First-principles data

r²SCAN+rVV10 run on Ca3SnTe4 in Cmmm finished: total (electronic + ionic) dielectric constant ε_0 for screening of a point charge = 21.3
r²SCAN+U run on Y₄Ti₃SnO₁₄ in R3̄m, rhombohedral finished: incompressibility = 198 GPa